Simulation summary

* amorphous Si62P20Zn18 oxide: r2SCAN meta-GGA (remark: a learned potential made the glass) static dielectric constant 5.02
* a-BCN:H (46 at.% B, 15 at.% C, 10 at.% N and 29 at.% H, 2.484 g/cm3): r2SCAN with HSE06's shift (remark: a learned potential made the glass; this method failed a lab check: refractive index) refractive index at 633 nm 2.792
* a-Hf$_{16.7}$Nb$_{10.4}$Ti$_{4.4}$O$_{68.4}$: r2SCAN+rVV10 (remark: a learned potential made the glass) density 6.896 g/cm³, Young's modulus 122 GPa, mean coordination of the cations 6.06, mean bond length 2.041 Å, formation energy -3.36 eV/atom
* a-Nb$_{21.1}$La$_{10.4}$O$_{68.5}$: r2SCAN meta-GGA (remark: a learned potential made the glass) static dielectric constant 23.7
* amorphous silicon-oxygen-hydrogen (73 at.% Si, 9 at.% O and 18 at.% H, 1.981 g/cm3): r2SCAN with HSE06's shift (remark: a learned potential made the glass; this method failed a lab check: refractive index) refractive index at 633 nm 3.390
* a-Sn$_{20.8}$W$_{5.7}$Ge$_{5}$O$_{68.6}$: r2SCAN meta-GGA (remark: a learned potential made the glass) static dielectric constant 11.1
* a-Zn$_{14.1}$Ga$_{12.8}$In$_{9.9}$Al$_{6}$O$_{57.2}$: r2SCAN meta-GGA (remark: a learned potential made the glass) static dielectric constant 11.5
* amorphous germanium-antimony-tellurium-selenium (27 at.% Ge, 22 at.% Sb, 9 at.% Te and 42 at.% Se): r2SCAN meta-GGA (remark: a learned potential made the glass) static dielectric constant 25.2
* a-Al$_{15.5}$Ba$_{10.8}$Zn$_{10.8}$Si$_{6}$O$_{56.9}$: r2SCAN meta-GGA (remark: a learned potential made the glass) static dielectric constant 9.70
* amorphous As16Se84: r2SCAN with HSE06's shift (remark: a learned potential made the glass) refractive index at 1550 nm 2.774
* a-Hf$_{18.9}$Si$_{16.8}$O$_{50.2}$N$_{14.1}$: r2SCAN+rVV10 (remark: a learned potential made the glass) density 6.208 g/cm³, Young's modulus 120 GPa, mean coordination of the cations 5.07, mean bond length 1.950 Å, formation energy -2.86 eV/atom
* a-SiN$_{0.429}$ (2.268 g/cm3): r2SCAN+rVV10 (remark: a learned potential made the glass) Young's modulus 120 GPa, mean coordination 3.62, mean bond length 2.085 Å, formation energy -0.329 eV/atom, pressure -4.8 GPa